First-principles data

* Y8AsP3Se4 in R-3m: r²SCAN real part of the dielectric function at 633 nm 2.1, Im(ε) at 633 nm 1.6
* intermetallic SrAu10In in Pmmm: r²SCAN computed electronic band gap E_g with SOC included 0.00 eV
* K2PaNpO6 (potassium protactinium neptunium oxide) in Fm-3m: r2SCAN shifted to the HSE06 gap n(0) 1.99, high-frequency dielectric constant 3.97, refractive index at 589 nm 2.05, Abbe no. 22, photon energy hν at the 1 per micron onset of direct absorption 3.13 eV, computed E_onset − E_g 0.34 eV
* CsLiCd2Br6 in C2/c: r2SCAN+rVV10 E_above_hull 59 meV atom⁻¹, cohesive energy (E_coh) 2.75 eV atom⁻¹, density ρ 4.23 g/cm³
* TbZnSn in P63/mmc: r²SCAN Im ε_inter at ħω = 0.5 eV 3.4, Im ε_inter at ħω = 0.75 eV 10, Im ε_inter at ħω = 1 eV 20, Im ε_inter at ħω = 1.25 eV 24, Im ε_inter at ħω = 1.5 eV 26, Im ε_inter at ħω = 2 eV 27
* Ac3Cu2RuO9 in C2/m: r2SCAN+U ⟨q_Bader⟩(Cu) 1.21 e, ⟨q_Bader⟩(Ac) 2.29 e, ⟨q_Bader⟩(Ru) 2.06 e, ⟨q_Bader⟩(O) -1.26 e
* AlTa2O6 (aluminum tantalum oxide) in P4_2/mnm: r²SCAN basal-plane hole effective mass 3.8 m_e, m_h* along c 1.3 m_e
* InAsS4 in I-4: r2SCAN+rVV10 EFG V_zz (In) 6.25 ×10²¹ V/m², asymmetry parameter of the electric field gradient at In 0.00, In quadrupolar coupling constant C_Q (absolute value) 117 MHz, highest ν_NQR(In) 19.5 MHz, EFG V_zz (As) 0.38 ×10²¹ V/m², asymmetry parameter of the electric field gradient at As 0.00